An O atom (bonded to 3 In and 1 Ga at 1.89 to 2.52 Å) in amorphous InGaZnO4 (defect-free, quenched sample 1) was studied in r²SCAN (remark: such values missed their lab check; a learned potential made the glass), where its C_Q (e²qQ/h) of ¹⁷O equals 3.44 MHz and its η (EFG) equals 0.39.